| Formula | Space group | Method | Average V-site bond length (6 nearest neighbors) [Å] |
|---|---|---|---|
| CrV$_{2}$NbN$_{4}$ | C2/m | GGA-PBEsol | 2.065 |
| VPtSe4 | C2/m | r2SCAN+rVV10 | 2.522 |